Computed values

formula  space group  system  functional  adsorption energy of intact H2 from a machine-learned potential, with geometries optimized by the same potential [eV]
NdIr2Al2  P4/nmm  (001) surface plane  PET-MAD  -0.10
WRu3Si2  P4/mmm  (110) surface plane  PET-MAD  -0.45
HfPd12Pb3  P4/mmm  (001) surface plane  PET-MAD  -0.17
UIrGe  Pnma  (210) surface plane  PET-MAD  -0.39
La6CoPd2  P21/c  (011) surface plane  PET-MAD  -0.24